DFT results

| Crystal | System | Functional | Result |
|---|---|---|---|
| aqueous [Zr(C4H3O6)(OH)(H2O)3] | pentagonal bipyramidal, singlet, ligand bound by 1 alcohol O and 2 carboxyl O, protonated at alcohol O; ligand, in any protonation state: L-tartrate | B3LYP-D4/C-PCM with no outer waters | bond length from Zr to the ligand's alcohol O 2.046 Å; shortest Zr–O(carboxyl) bond length 2.181 Å; longest bond distance between Zr and a carboxyl O of the ligand 2.189 Å; Zr–OH distance 1.947 Å; shortest Zr–OH2 bond length 2.300 Å; longest Zr–O(H2O) bond 2.336 Å |
| [Zr(C4H4O6)(H2O)6]2+ in water | square antiprismatic, singlet, ligand bound by 1 alcohol O and 1 carboxyl O, protonated at alcohol O and carboxyl O; ligand, in any protonation state: L-tartrate | B3LYP-D4/C-PCM with no outer waters | bond length from Zr to the ligand's alcohol O 1.998 Å; Zr–O_carboxyl bond distance 2.148 Å; shortest Zr–OH2 bond length 2.263 Å; longest Zr–O(H2O) bond 2.317 Å |